According to binary-encounter-Bethe (BEB) theory on G0W0 levels//ωB97X-D3(BJ), gaseous PH(tBu) (name: (tert-butyl)hydridophosphorus) (remark: not checked against measurements) has an electron-impact ionization rate coefficient (Maxwellian electrons, kT = 2 eV) of 4.7e-16 m³/s, an electron-impact ionization rate coefficient (Maxwellian electrons, kT = 3 eV) of 3.6e-15 m³/s, an electron-impact ionization rate coefficient (Maxwellian electrons, kT = 5 eV) of 2.3e-14 m³/s and an electron-impact ionization rate coefficient (Maxwellian electrons, kT = 10 eV) of 1.2e-13 m³/s. At the HSE06 ΔSCF on r²SCAN+rVV10 geometries level, an N atom (in C2H6N; bonded to 2 C, and to Ga of the surface) of reacted SiH(NMe2)3 (split into C4H12N2Si (on Ga and O), H (on Ga) and C2H6N (on Ga)) on clean (010) surface of β-Ga₂O₃ (surface coverage 0.73 nm⁻²) (remark: its lab check passed, but had no case like this; the surface is metastable, as it has a lower form; other products may be lower) shows a core-level N 1s binding energy (from the vacuum level of the adsorbate-free surface, calibrated to one measured line) of 403.57 eV. At the HSE06 hybrid DFT level, the (O_N + Hf_Al) complex in aluminium nitride (charge +1, spin 1/2, about C1 symmetry, nucleus: N with 4 Al at 1.88 to 1.90 Å, 3.61 Å from the atom with the most spin) (remark: the sign means little, as η is near 1) shows a quadrupole coupling eQVzz/h of ¹⁴N of -0.22 MHz and a field-gradient asymmetry η of 0.90. At the DD-r²SCAN level, Cl on C's site in C (Fd-3m) (net spin 1 μB at charge +2 and 2 μB at charge +1) (remark: the spin is unsure) shows a mass-weighted displacement ΔQ between the charge states (+2/+1) of 1.07 amu^½ Å and a largest displacement of an atom between the charge states (+2/+1) of 0.18 Å. At the r²SCAN-D4/SMD//B3LYP-D4 level, Si-Si bond cleavage in SiH₂(SiH₃)-SiH₃ (a cluster model of silicon) by OH⁻ in aqueous solution (explicit solvation by 4 further H2O, 1 mol dm⁻³ etchant, by an associative mechanism) (remark: this method missed its lab check) shows a Gibbs energy of the product complex relative to the separated reactants (25 °C) of -64.4 kJ/mol. At the RPBE//r²SCAN+rVV10 level, the etch step (*Si)(*SiH)SiH2 → the surface without it + SiH2(g) (SiH2 leaving; once the site has reacted with 1 H2) on Si(110), with one H on each top Si atom (1.25 nm² cell) (remark: r2SCAN+rVV10 missed its lab check on desorption) shows a reaction energy (to the separated products) of 2.37 eV. According to DD-r²SCAN, Se_O in bixbyite indium sesquioxide (Ia-3, No. 206) (M_tot = 0 μ_B at q = +6, M_tot = 1 μ_B at q = +5) (remark: it has rearranged away from the named sites; one charge is never the lowest (negative U); an unsure charge correction; one vibration describes it poorly; from an extrapolated curve; such values missed their lab check) has a Huang Rhys factor (charge +5, from the geometry of charge +6) of 69. At the HSE06 at r²SCAN's lattice level, the (Si_Zr + N_O) complex in monoclinic zirconium oxide (charge state -1, 4-fold coordinated O site, C1 symmetry) shows a mean distance from Si to 3 O neighbours (for the defect's Si) of 1.668 Å and a bond length N-Si (at the defect) of 1.752 Å.